| Crystal | Space group | Case | Theory | Remark | Energy of substitution [eV] |
|---|---|---|---|---|---|
| WMoS₂Se₂ | - | Cl-on-S substitution (next to 2 Mo and 1 W) in a sheet, 1/12 substitution | r2SCAN | doubtful | 1.17 |
| trigonal KLi₂AcBi₂ | P-3m1, trigonal | Pd-on-Li substitution, 1/8 substitution | r2SCAN | doubtful | 0.78 |
| Sc2AsSb | P4/mmm | Bi substituting for As, 1 in 8 | PBEsol | - | 1.04 |
| Fe2Pd9Bi | P4/mmm | Au substituting for Pd (site 2 of 4), 1 in 18 | SCAN+rVV10 | doubtful: it includes the strain energy of another functional's geometry | -0.01 |
| MoPt4 | C2/m | Zn substituting for Pt, 1 in 24 | r2SCAN | - | -0.70 |
| rhombohedral RbCl | R3m, rhombohedral | Cs-on-Rb substitution (site 1 of 2), 1/14 substitution | PET-OMat-S (machine-learned potential) | - | -0.01 |
| orthorhombic FeCoPt₂ | Cmmm, orthorhombic | Ni-on-Fe substitution, 1/8 substitution | r2SCAN | - | 0.33 |
| monoclinic In₂Al₃P₅ | C2, monoclinic | Cd-on-In substitution, 1/6 substitution | optB88-vdW | doubtful: it includes the strain energy of another functional's geometry | 1.14 |
| AgCu2MnSe4 | I-42m | Cd substituting for Ag, 1 in 4 | OFR2 | doubtful: it includes the strain energy of another functional's geometry | -1.14 |
| monoclinic Zr₃Ir₂NiZn₂Ga | Cm, monoclinic | Sc-on-Zr substitution (site 1 of 2), 1/9 substitution | r2SCAN | - | -0.01 |
| tetragonal Ba₂YTaO₆ | - | Ca-on-Y substitution, 1/4 substitution | r2SCAN+D3(BJ) | - | 4.19 |
| A15 Nb₃Ge | - | Na-on-Nb substitution, 1/24 substitution | SCAN+rVV10 | doubtful: it includes the strain energy of another functional's geometry | 2.33 |
| tetragonal Mg₈LaZn₄ | I4/mmm, tetragonal | In-on-Zn substitution (site 1 of 2), 1/16 substitution | LDA | doubtful: it includes the strain energy of another functional's geometry | -0.17 |
| trigonal Cs₂LaLuS₄ | P-3m1, trigonal | Sr-on-La substitution, 1/4 substitution | PBEsol | - | 2.44 |
| trigonal Sc₂InAl₃N₆ | P-3m1, trigonal | B-on-Al substitution (site 2 of 2), 1/12 substitution | PET-OMAD-S (machine-learned potential) | - | 4.10 |
| tetragonal LiZn₂GaSe₄ | I-42m, tetragonal | Al-on-Ga substitution, 1/4 substitution | PBEsol | - | -0.67 |
| TlIn4I5 | C2/m | Pb substituting for In (site 2 of 2), 1 in 12 | r2SCAN+rVV10 | doubtful | 0.92 |
| triclinic Cu₂C₃S₃ | P-1, triclinic | Rh-on-S substitution (site 1 of 3), 1/12 substitution | SevenNet-l3i5 (machine-learned potential) | - | 1.82 |
| monoclinic Cu₃In₂GaSe₆ | C2, monoclinic | Mn-on-Cu substitution (site 2 of 4), 1/6 substitution | LDA | doubtful: it includes the strain energy of another functional's geometry | 1.49 |
| hexagonal PtSn | - | Zr-on-Sn substitution, 1/16 substitution | r2SCAN+D3(BJ)-ATM | - | -0.88 |
| trigonal Mg₆Ir₂Ag | P-3m1, trigonal | Al-on-Mg substitution (next to 4 Ir and 10 Mg), 1/24 substitution | r2SCAN+SOC | doubtful: it includes the strain energy of another functional's geometry | -0.31 |
| tetragonal HfRh₄Zn₂Si | P4/mmm, tetragonal | Sb-on-Si substitution, 1/4 substitution | HSE06 | - | 1.29 |
| chalcostibite CuSbS₂ | - | Ti-on-Cu substitution, 1/8 substitution | PBEsol | - | -0.78 |
| C15 TaCo₂ | Fd-3m, cubic | Ir-on-Co substitution, 1/16 substitution | MACE-MPA-0 (machine-learned potential) | - | -0.45 |